Calculated properties

Ca<sub>3</sub>As<sub>2</sub>P [No. 189], ε_[0001] = +0.75%, uniaxial by DFT (PBEsol) → V/N 24.8 Å³ per atom
Cu<sub>2</sub>SnBr<sub>6</sub> [No. 148], at 2 gigapascals by r2SCAN+D3(BJ)-ATM → V/N 25.1 Å³ per atom
InAl<sub>2</sub>B<sub>2</sub>N<sub>5</sub> [No. 44], ε_[001] = +3%, uniaxial by MACE-MPA-0+D3(BJ) (machine-learned potential) → V/N 9.2 Å³ per atom
Ti<sub>3</sub>Rh [No. 63] by HSE06 hybrid DFT → V/N 15.6 Å³ per atom